First-principles data

Cu₇Se₄ (No. 2) by DFT-r2SCAN -> volume 18.5 Å³/atom
GdW17S36 (P-6m2) by r2SCAN+rVV10 -> volume 18.4 Å³/atom
AlLaSi (No. 109) by DFT-r2SCAN -> volume 22.9 Å³/atom
In₄SbAsP₂ (No. 82) by r2SCAN+rVV10 -> volume 28.2 Å³/atom
hafnium molybdate (HfMo₂O₈) (No. 163) by r2SCAN+rVV10 -> volume 15.2 Å³/atom
PbInTlRh (No. 20) by DFT-r2SCAN -> volume 24.4 Å³/atom
Cu2Ga2TeSe3 (C2) by DFT-r2SCAN -> volume 23.1 Å³/atom
PtIrCo₂Cr₄ (No. 59) by DFT (LDA) -> volume 11.4 Å³/atom